DFT results

LaPt5 (P6/mmm), temperature: 1800, phases: crystal by r2SCAN meta-GGA -> AIMD crystal volume at 1800 K 19.81 Å³/atom